{"compound": "rhombohedral Lu2SnC (lutetium tin carbide)", "space_group": "R-3m", "method": "DFT-r2SCAN", "calculated bandgap [eV]": 0.00}